{"formula": "ZrMoCo6", "sg": "Pmm2", "xc": "SevenNet-l3i5 (machine-learned potential)", "V/N [A^3/atom]": 12.5}
{"formula": "ordered Si0.125Ge0.875", "sg": "Pmm2", "xc": "Tersoff (force field)", "remark": "without LO-TO splitting", "highest optical phonon frequency at Γ [1/cm]": 424}